single oxygen vacancy near the interface between (100)-oriented orthorhombic HfO<sub>2</sub> and the amorphous Al<sub>2</sub>O<sub>3</sub> beneath it, 5.8 Å into the orthorhombic HfO2 from interface 2, at a site bonded to 3 Hf
functional: hybrid DFT (HSE06)
remark: one site in one model; this method missed its lab check
isotropic Hf-177 hyperfine coupling constant of the atom with the largest spin density, charge state -1: -32.3 MHz

H interstitial near the HfO<sub>2</sub>/GaAs(110) interface, 5.4 Å into the amorphous HfO2 from interface 1, the upper (110) face of GaAs against HfO2, bonded to 1 O at charge +1, bonded to 2 Hf at charge -1
functional: hybrid DFT (HSE06)
remark: one site in one model; the H stays a proton, with its electrons on the stack's own atoms; this method missed its lab check
isotropic Hf-177 hyperfine coupling constant of the atom with the largest spin density, charge state 0: 237.9 MHz

O vacancy with added Cl near the amorphous HfO<sub>2</sub>/amorphous SiO<sub>2</sub> interface, 2.7 Å into the amorphous HfO2 from interface 1
functional: hybrid DFT (HSE06)
remark: one site in one model; this method missed its lab check
isotropic Hf-177 hyperfine coupling constant of the atom with the largest spin density, charge state -2: 120.2 MHz